DFT results

At the r2SCAN+rVV10 level, Na2SrThBr8 (P2/m) shows an electron density of states mass of 21 m_e, an effective density of conduction states at 300 K of 2.5e+21 per cm³, a distance to the next conduction band of 0.01 eV, a hole mass of 8.6 m_e, a hole density of states mass of 10 m_e and an effective density of valence states at 300 K of 8.1e+20 per cm³.

At the r2SCAN meta-GGA level, SbP4O12 (#2) shows an electron density of states mass of 2.4 m_e, an effective density of conduction states at 300 K of 9.3e+19 per cm³, a distance to the next conduction band of 1.89 eV, a hole mass of 13 m_e, a hole density of states mass of 13 m_e and an effective density of valence states at 300 K of 1.1e+21 per cm³.

At the r2SCAN+rVV10 level, Cs2Cd2SeS2 (#12) shows an electron density of states mass of 0.29 m_e, an effective density of conduction states at 300 K of 3.9e+18 per cm³, a distance to the next conduction band of 1.45 eV, a hole mass of 1.4 m_e, a hole density of states mass of 3.7 m_e and an effective density of valence states at 300 K of 1.8e+20 per cm³.

At the r2SCAN+rVV10 level, LiPb2NpTe4 (#10) shows an electron density of states mass of 0.75 m_e, an effective density of conduction states at 300 K of 1.6e+19 per cm³, a distance to the next conduction band of its spin of 0.21 eV, a distance to the conduction bottom of the other spin of 0.53 eV, a hole mass of 0.37 m_e and a hole density of states mass of 0.69 m_e.

At the r2SCAN meta-GGA level, Na2Sn(C2O4)2 (#15) shows an electron density of states mass of 8.1 m_e, an effective density of conduction states at 300 K of 5.7e+20 per cm³, a distance to the next conduction band of 0.00 eV, a hole mass of 4.3 m_e, a hole density of states mass of 9.1 m_e and an effective density of valence states at 300 K of 6.9e+20 per cm³.

At the r2SCAN meta-GGA level, KZnP (#194) shows an electron density of states mass of 0.49 m_e, an effective density of conduction states at 300 K of 8.5e+18 per cm³, a distance to the next conduction band of 0.74 eV, a hole mass of 0.45 m_e, a hole density of states mass of 1.3 m_e and an effective density of valence states at 300 K of 3.6e+19 per cm³.

At the r2SCAN meta-GGA level, Li2OsO4 (#2) shows an electron density of states mass of 9.0 m_e, an effective density of conduction states at 300 K of 6.8e+20 per cm³, a distance to the next conduction band of its spin of 0.08 eV, a hole mass of 11 m_e, a hole density of states mass of 12 m_e and an effective density of valence states at 300 K of 1e+21 per cm³.

According to r2SCAN meta-GGA, LiTlCuF6 (#163) has an electron density of states mass of 10 m_e, an effective density of conduction states at 300 K of 8.3e+20 per cm³, a distance to the next conduction band of its spin of 0.25 eV, a hole mass of 11 m_e, a hole density of states mass of 9.6 m_e and an effective density of valence states at 300 K of 7.5e+20 per cm³.

According to r2SCAN+rVV10, C12H10CdN2O8 (#13) has an electron density of states mass of 5.1 m_e, an effective density of conduction states at 300 K of 2.9e+20 per cm³, a distance to the next conduction band of 0.17 eV, a hole mass of 6.2 m_e, a hole density of states mass of 6.5 m_e and an effective density of valence states at 300 K of 4.1e+20 per cm³.

According to r2SCAN+rVV10, BaCaZnBi2 (#36) has an electron density of states mass of 0.38 m_e, an effective density of conduction states at 300 K of 5.9e+18 per cm³, a distance to the next conduction band of 1.00 eV, a hole mass of 0.29 m_e, a hole density of states mass of 0.57 m_e and an effective density of valence states at 300 K of 1.1e+19 per cm³.

According to r2SCAN+rVV10, Tl2CuPaSe4 (#10) has an electron density of states mass of 2.5 m_e, an effective density of conduction states at 300 K of 1e+20 per cm³, a distance to the next conduction band of 0.09 eV, a hole mass of 0.33 m_e, a hole density of states mass of 0.41 m_e and an effective density of valence states at 300 K of 6.5e+18 per cm³.

According to r2SCAN+U+rVV10, K6NiCl8 (Fm-3m) has an electron density of states mass of 5.5 m_e, an effective density of conduction states at 300 K of 3.2e+20 per cm³, a distance to the next conduction band of its spin of 0.00 eV, a distance to the conduction bottom of the other spin of 1.23 eV, a hole mass of 19 m_e and a hole density of states mass of 11 m_e.

At the r2SCAN meta-GGA level, Cd3(BO3)2 (#2) shows an electron density of states mass of 0.39 m_e, an effective density of conduction states at 300 K of 6.2e+18 per cm³, a distance to the next conduction band of 3.08 eV, a hole mass of 3.3 m_e, a hole density of states mass of 5.2 m_e and an effective density of valence states at 300 K of 3e+20 per cm³.

At the r2SCAN+rVV10 level, Ba2MgNpS5 (#36) shows an electron density of states mass of 11 m_e, an effective density of conduction states at 300 K of 9.2e+20 per cm³, a distance to the next conduction band of its spin of 0.00 eV, a hole mass of 6.6 m_e, a hole density of states mass of 7.0 m_e and an effective density of valence states at 300 K of 4.6e+20 per cm³.

According to r2SCAN meta-GGA, Sr3Al2N4 (Pnna) has an electron density of states mass of 0.38 m_e, an effective density of conduction states at 300 K of 5.8e+18 per cm³, a distance to the next conduction band of 0.64 eV, a hole mass of 3.9 m_e, a hole density of states mass of 7.2 m_e and an effective density of valence states at 300 K of 4.8e+20 per cm³.

According to r2SCAN+U, Ca3Fe2Hf2SiO12 (I41/acd) has an electron density of states mass of 15 m_e, an effective density of conduction states at 300 K of 1.5e+21 per cm³, a distance to the next conduction band of its spin of 0.00 eV, a hole mass of 29 m_e, a hole density of states mass of 14 m_e and an effective density of valence states at 300 K of 1.3e+21 per cm³.

According to r2SCAN+U, Fe2BP3O12 (#176) has an electron density of states mass of 28 m_e, an effective density of conduction states at 300 K of 3.8e+21 per cm³, a distance to the next conduction band of its spin of 0.00 eV, a hole mass of 13 m_e, a hole density of states mass of 20 m_e and an effective density of valence states at 300 K of 2.2e+21 per cm³.

According to r2SCAN+rVV10, SbSCl9 (R-3m) has an electron density of states mass of 4.8 m_e, an effective density of conduction states at 300 K of 2.6e+20 per cm³, a distance to the next conduction band of 0.22 eV, a hole mass of 8.0 m_e, a hole density of states mass of 6.4 m_e and an effective density of valence states at 300 K of 4e+20 per cm³.

According to r2SCAN meta-GGA, Na3H2Cl (#164) has an electron density of states mass of 1.5 m_e, an effective density of conduction states at 300 K of 4.5e+19 per cm³, a distance to the next conduction band of 0.77 eV, a hole mass of 3.8 m_e, a hole density of states mass of 15 m_e and an effective density of valence states at 300 K of 1.4e+21 per cm³.

At the r2SCAN+U level, Rb3CdNi2F9 (#164) shows an electron density of states mass of 3.1 m_e, an effective density of conduction states at 300 K of 1.3e+20 per cm³, a distance to the next conduction band of its spin of 0.23 eV and a distance to the next valence band of its spin of 0.00 eV.

According to r2SCAN+U, Zn2CrF6 (P21/c) has an electron density of states mass of 0.39 m_e, an effective density of conduction states at 300 K of 6.2e+18 per cm³, a distance to the next conduction band of its spin of 1.06 eV, a distance to the conduction bottom of the other spin of 0.07 eV, a hole mass of 28 m_e and a hole density of states mass of 15 m_e.

At the r2SCAN meta-GGA level, ZnGa4As4S (R3m) shows an electron density of states mass of 0.078 m_e, an effective density of conduction states at 300 K of 5.4e+17 per cm³, a distance to the next conduction band of 0.22 eV, a hole mass of 0.56 m_e, a hole density of states mass of 1.3 m_e and an effective density of valence states at 300 K of 3.5e+19 per cm³.

According to r2SCAN meta-GGA, Ag2Nb4O11 (#167) has an electron density of states mass of 7.5 m_e, an effective density of conduction states at 300 K of 5.1e+20 per cm³, a distance to the next conduction band of 0.00 eV, a hole mass of 4.0 m_e, a hole density of states mass of 8.8 m_e and an effective density of valence states at 300 K of 6.6e+20 per cm³.

According to r2SCAN meta-GGA, NaEuIrH6 (#216) has an electron density of states mass of 0.80 m_e, an effective density of conduction states at 300 K of 1.8e+19 per cm³, a distance to the next conduction band of its spin of 2.26 eV, a distance to the conduction bottom of the other spin of 0.12 eV and a distance to the next valence band of its spin of 0.00 eV.

At the r2SCAN+rVV10 level, Sr2LaUS6 (#14) shows an electron density of states mass of 8.3 m_e, an effective density of conduction states at 300 K of 6e+20 per cm³, a distance to the next conduction band of its spin of 0.00 eV, a hole density of states mass of 27 m_e, an effective density of valence states at 300 K of 3.5e+21 per cm³ and a distance to the next valence band of its spin of 0.00 eV.

At the r2SCAN meta-GGA level, UOS (#198) shows an electron density of states mass of 6.5 m_e, an effective density of conduction states at 300 K of 4.2e+20 per cm³, a distance to the next conduction band of its spin of 0.00 eV, a distance to the conduction bottom of the other spin of 0.81 eV, a hole mass of 7.5 m_e and a hole density of states mass of 6.9 m_e.

According to r2SCAN meta-GGA, Li2MgGeCl6 (R3) has an electron density of states mass of 4.5 m_e, an effective density of conduction states at 300 K of 2.4e+20 per cm³, a distance to the next conduction band of 0.22 eV, a hole mass of 6.6 m_e, a hole density of states mass of 16 m_e and an effective density of valence states at 300 K of 1.6e+21 per cm³.

At the r2SCAN meta-GGA level, CaBi2O(PO4)2 (#62) shows an electron density of states mass of 3.2 m_e, an effective density of conduction states at 300 K of 1.4e+20 per cm³, a distance to the next conduction band of 0.00 eV, a hole mass of 3.0 m_e, a hole density of states mass of 4.8 m_e and an effective density of valence states at 300 K of 2.6e+20 per cm³.

According to r2SCAN+U, Ba3Ti2MoO9 (#12) has an electron density of states mass of 1.6 m_e, an effective density of conduction states at 300 K of 5.2e+19 per cm³, a distance to the next conduction band of its spin of 0.49 eV, a hole mass of 2.7 m_e, a hole density of states mass of 4.4 m_e and an effective density of valence states at 300 K of 2.3e+20 per cm³.

At the r2SCAN+rVV10 level, LiTlTe2 (#122) shows an electron density of states mass of 0.21 m_e, an effective density of conduction states at 300 K of 2.5e+18 per cm³, a distance to the next conduction band of 0.53 eV, a hole mass of 0.69 m_e, a hole density of states mass of 1.2 m_e and an effective density of valence states at 300 K of 3.2e+19 per cm³.

At the r2SCAN meta-GGA level, Ca2Al2SiO7 (#4) shows an electron density of states mass of 0.48 m_e, an effective density of conduction states at 300 K of 8.3e+18 per cm³, a distance to the next conduction band of 1.59 eV, a hole mass of 4.5 m_e, a hole density of states mass of 4.7 m_e and an effective density of valence states at 300 K of 2.6e+20 per cm³.

At the r2SCAN meta-GGA level, SmHoY2N4 (P2/m) shows an electron density of states mass of 0.53 m_e, an effective density of conduction states at 300 K of 9.7e+18 per cm³, a distance to the next conduction band of 0.00 eV, a hole mass of 0.50 m_e, a hole density of states mass of 1.1 m_e and an effective density of valence states at 300 K of 2.7e+19 per cm³.